| compound | space group | method | remark | energy of mixing from Ti2Ni2GeSi and Ti2Ni2GePt in the Pmn21 structure [meV/atom] |
|---|---|---|---|---|
| Ge2Ni4PtSiTi4 | Pm | DFT (r2SCAN) | doubtful: it includes the strain energy of another functional's geometry | 2.950 |